Li₄SrP₂ in R-3m, no. 166; Boltzmann equation in r²SCAN+rVV10 (remark: relaxed again to a volume 8% larger than its try's); r2SCAN BTE coherent share of κ_lat at 300 K: 5.52 %; ratio of κL in the most conductive direction to that in the least conductive at 300 K (Boltzmann transport, r²SCAN): 1.48; worst-direction phonon thermal conductivity kph at 300 K (Boltzmann transport, r2SCAN): 3.03 W/mK; r2SCAN BTE mode-averaged phonon linewidth normalized by frequency at 300 K: 2.17 %; direction-averaged lattice thermal conductivity κL at 300 K from dispersion-corrected r2SCAN: 4 W/mK
In₂Se (indium(I) selenide) in P-3m1, no. 164; linear response in r²SCAN; electron-phonon coupling strength: 0.70